DFT results

DFT-r2SCAN run on non-crystalline InGaZnO₄, O atom (bonded to 2 In and 2 Ga; 3.22 Å from the defect) at interstitial H (charge -1; as H on metal; nearest metals Ga at 1.6 Å, In at 2.5 Å, In at 2.8 Å, In at 3.1 Å and Ga at 3.2 Å) (remark: not checked against measurements; a learned potential made the glass; usually not the lowest form at this charge; without the cell's charged background, about 0.2 eV higher per unit of positive charge; with the core hole its sign may differ) finished: ΔEB(O 1s, initial state) with respect to the pristine-film O average = -0.20 eV, initial-state ΔBE(O 1s) vs. the same atom without the defect = -0.03 eV